First-principles data

Within rev-vdW-DF2, the band of the bend of NH bonded to Hf and Si (one mode per cell) at the reacting site before the step N-Hf(NH2)(NEtMe)2* + NH3 → N-Hf(NH2)2(NEtMe)* + HNEtMe (earlier: Hf(NEtMe)4 binds at N-H and loses NEtMe as HNEtMe, then NH3 replaces the grafted group's NEtMe with NH2, releasing HNEtMe) on β-Si3N4(0001) (NH2: 6.0 nm⁻², NH: 6.0 nm⁻²) (cell area 1.5 nm²) (remark: not checked against measurements) is found to have an IR intensity per cell with the field normal to the surface of 110 km/mol. An O atom (in O2Ru; bonded to Ru, and to 2 Si of the surface) of reacted RuO4 (split into ORu (on Si) and 3 × O (on Si)) on Si(100)-(2×1), with one NH2 and one H on each dimer, and every NH2 on the same side of the row (coverage 0.85 per nm²) was studied in r2SCAN+rVV10 (remark: other products may be lower), where its O-Ru bond distance equals 2.19 Å, its bond length between adsorbate O and surface Si equals 1.68 Å and its height above the topmost non-hydrogen atom of the adsorbate-free surface equals -2.0 Å.